Computed values

compound & symmetry & case & functional & density of states within about 0.2 eV of the Fermi energy [states/eV per atom] \\
\hline
monoclinic Zr$_{4}$TiC$_{5}$ & C2/m, monoclinic & (100)-oriented surface, 4.7-Å-thick slab & PW91 & 0.956 \\